crystal & system & functional & remark & result \\
\hline
α-cristobalite SiO2(101) with 4.9 single silanols per nm² & etch step (*O)3Si(OH) + HCl(g) + H2O(g) → (*O)3SiCl + H2O(g) + H2O(g) (HCl replacing OH, with H2O as the proton's relay), 1.63 nm² cell & r2SCAN+rVV10 & the saddle covers only a later part of the step & zero-point vibrational energy correction to the barrier from the adsorbed state -0.02 eV; zero-point correction to the apparent activation barrier, measured from the separated reactants 0.24 eV \\
otherwise hydrogen-covered silicon (001)-(2×1) surface & reaction BH3(g) → BH2* + H* (dissociative adsorption) at the two atoms of one dimer (bare Si and bare Si), A = 2.36 nm² per surface cell & r2SCAN+rVV10 & the saddle covers only a later part of the step & ZPE correction to the activation barrier, measured from the start of the path -0.04 eV; ΔZPE of the transition state relative to the separated reactants 0.06 eV \\
otherwise H-covered Si(001)-2×1, with its top two layers of Ge & reaction Cl* + H* → HCl(g) (recombinative desorption; both atoms leave one Ge atom) with both atoms from the first of two neighbouring top atoms that aren't dimerised (GeH-Cl and GeH-H), A = 2.36 nm² per surface cell & r2SCAN+rVV10 & - & zero-point energy correction to the activation energy -0.10 eV; ΔZPE of reaction (to separated products) -0.06 eV \\
Ge(100)-(2×1), with one OH and one H on each dimer, and every OH on the same side of the row & reaction O-H* + SiH3(NiPr2) → O-SiH3* + HNiPr2 (first ligand exchange), 1.28 nm² cell & r2SCAN+rVV10 & - & zero-point correction to Ea from the adsorbed state 0.02 eV; ΔZPE of the transition state relative to the separated reactants 0.04 eV; ZPE contribution to the adsorption energy of the precursor state before reaction 0.02 eV; ZPE correction to the reaction energy, separated reactants → separated products 0.04 eV \\
(010)-oriented β-Ga2O3 with a hydroxylated surface, 5.8 terminal and 5.8 bridge-bonded OH per nm² & reaction O-H* + Sn(tBu)(NMe2)3 → O-Sn(tBu)(NMe2)2* + HNMe2 (first ligand exchange), A = 1.37 nm² per surface cell & r2SCAN+rVV10 & other bonds change too & zero-point correction to Ea from the adsorbed state -0.05 eV; ΔZPE of the transition state relative to the separated reactants -0.02 eV; ZPE correction to the reaction energy, separated reactants → separated products 0.01 eV \\